With r2SCAN with independent particles and HSE06's gap, at 1310 nm, we obtain for CuInSeS (space group I212121) (gap: HSE06, wavelength: 1310, thickness: 500) an index of refraction at λ = 1310 nm (if hν is below the direct bandgap) of 2.98 and a Δn at 1310 nm (for hν < direct E_g) of 0.058.